Calculated properties

crystal  space group  system  theory  mean outward relaxation of the nearest neighbours around the defect [Å]  maximum displacement of a host atom from its unrelaxed position [Å]
Cd2Mg3Te6Zn  P-4m2  neutral vacancy on the Cd sublattice (V_Cd), 48-atom cell  r2SCAN meta-GGA  -0.151  0.164